{"formula": "LaFe2AsN", "sg": "Cmcm", "case": "+1% biaxial strain in the (100) plane", "xc": "MACE-MPA-0 (machine-learned potential)", "E_strain [meV per atom]": 1.119, "mean biaxial stress (tension positive) [GPa]": 1.160}
{"formula": "monoclinic CHfNZr", "sg": "No. 8", "case": "uniaxial [100] strain of -0.8%", "xc": "PET-OMAD-S (machine-learned potential)", "E_strain [meV per atom]": 0.807, "stress along the uniaxial loading direction (positive for tension) [GPa]": -2.690}
{"formula": "trigonal Al2CaGe2", "sg": "No. 164", "case": "uniaxial [0001] strain of +1.6%", "xc": "PET-OMAD-S (machine-learned potential)", "E_strain [meV per atom]": 1.425, "stress along the uniaxial loading direction (positive for tension) [GPa]": 1.343}
{"formula": "rhombohedral Al4As4GaP", "sg": "No. 160", "case": "biaxially strained by -2% in the (0001) plane", "xc": "PBE", "E_strain [meV per atom]": 9.404, "mean biaxial stress (tension positive) [GPa]": -3.375}
{"formula": "monoclinic CHfN5Ti5", "sg": "No. 8", "case": "uniaxial [100] strain of +0.5%", "xc": "GFN1-xTB (tight binding)", "E_strain [meV per atom]": 0.254, "stress along the uniaxial loading direction (positive for tension) [GPa]": 1.398}
{"formula": "orthorhombic FePt", "sg": "No. 44", "case": "[100]–[010] shear strain: +5.4%", "xc": "MACE-MPA-0 (machine-learned potential)", "E_strain [meV per atom]": 16.13, "τ_shear [GPa]": 6.782}
{"formula": "trigonal MoS6W2", "sg": "No. 156", "case": "biaxially strained by +3% in the (0001) plane", "xc": "PET-MAD-S 1.6+D3(BJ) (machine-learned potential)", "E_strain [meV per atom]": 30.82, "mean biaxial stress (tension positive) [GPa]": 8.752}
{"formula": "orthorhombic N2TaW", "sg": "No. 25", "case": "biaxially strained by +3% in the (010) plane", "xc": "PET-OMat-S (machine-learned potential)", "E_strain [meV per atom]": 38.74, "mean biaxial stress (tension positive) [GPa]": 18.28}
{"formula": "tetragonal Ru2Si3", "sg": "P-4c2", "case": "+1.5% biaxial strain in the (001) plane, other dimensions held", "xc": "SevenNet-l3i5 (machine-learned potential)", "E_strain [meV per atom]": 8.925, "mean biaxial stress (tension positive) [GPa]": 6.630}
{"formula": "rocksalt NTi", "sg": "No. 225", "case": "uniaxial [001] strain of +3%", "xc": "GFN1-xTB (tight binding)", "E_strain [meV per atom]": 6.945, "stress along the uniaxial loading direction (positive for tension) [GPa]": 7.285}
{"formula": "orthorhombic Co3Fe5", "sg": "No. 65", "case": "biaxially strained by -0.75% in the (001) plane", "xc": "SevenNet-0 (machine-learned potential)", "remark": "doubtful: it relaxed to a cell whose proportions differ from the given one's by over 8%", "E_strain [meV per atom]": 0.788, "mean biaxial stress (tension positive) [GPa]": -1.473}
{"formula": "antifluorite K2Te", "case": "[001]–[110] shear strain: +3.6%", "xc": "PET-MAD-S 1.6 (machine-learned potential)", "E_strain [meV per atom]": 1.105, "τ_shear [GPa]": 0.227}
{"formula": "tetragonal Ba2O9SrTi3", "sg": "No. 123", "case": "uniaxial [001] strain of +1%", "xc": "PBE", "E_strain [meV per atom]": 0.920, "stress along the uniaxial loading direction (positive for tension) [GPa]": 2.267}
{"formula": "monoclinic S6Se2Sn3Ti", "sg": "No. 8", "case": "biaxially strained by +2.4% in the (001) plane", "xc": "PBEsol", "E_strain [meV per atom]": 6.258, "mean biaxial stress (tension positive) [GPa]": 1.801}
{"formula": "orthorhombic NbSi4Ti2Zr", "sg": "No. 47", "case": "uniaxially strained by +2.4% along [001], zero transverse strain", "xc": "PET-OMAD-S (machine-learned potential)", "E_strain [meV per atom]": 6.905, "stress along the uniaxial loading direction (positive for tension) [GPa]": 5.694}
{"formula": "monoclinic Al2AsGa2N3", "sg": "No. 6", "case": "uniaxial [100] strain of +2%", "xc": "PET-OMAD-S (machine-learned potential)", "E_strain [meV per atom]": 3.583, "stress along the uniaxial loading direction (positive for tension) [GPa]": 4.240}